Simulation summary

CoMnTe₂ in P3̄m1, trigonal by WC → density of states within about 0.2 eV of the Fermi level 0.774 states/eV per atom, mean Fermi velocity 3.214 10⁵ m/s, spin polarisation near the Fermi level -6.48 %, largest spin moment on one atom 3.113 μB
Ag₂Cu₂Al in R3m, rhombohedral, +3.6% [0001] uniaxial strain by BLYP → energy relative to the unstrained cell 6.077 meV/atom, uniaxial stress, positive in tension 3.160 GPa
ZrSnS₄ in P2/m, monoclinic by HSE06 → calculated band gap 0.47 eV
NiCu in Pmmn by PBEsol → net moment 0.11 μB/atom
Hf₅Zr₂N₇ in C2/m, monoclinic, 6 GPa by PET-OMAD-S (machine-learned potential) → volume 11.2 Å³/atom
InSbTe₃, 2D sheet, uniaxial strain of +2% parallel to the shortest primitive vector by PBE (remark: doubtful) → ionization energy 4.96 eV
alpha-AlF3 in R-3c by PBEsol → calculated band gap 7.71 eV; vs measured: band gap 11.0 eV (approximate value)
Sr2ZrSnO6 in P4/m, -1% biaxial strain in the (110) plane by GLLB-SC → calculated band gap 6.21 eV
CoMnCSe in Pmn2₁, orthorhombic by PBEsol → calculated band gap 0.00 eV
cubic perovskite CaMoO₃ in Pm3̄m, cubic, using the SrMoO₃ cell parameters by PBEsol → lowest optical phonon at the zone centre (negative if imaginary) -83.35 cm⁻¹
SnGeSi₄N₈ in Pm, monoclinic, (001) plane strained biaxially by -2% by PBEsol → mean electron mass 0.47 m_e
Cs₂YAgF₆ in Fm3̄m, cubic, (110) plane strained biaxially by +4.5% by r2SCAN (remark: doubtful) → hole mass (harmonic mean over directions) 2.476 m_e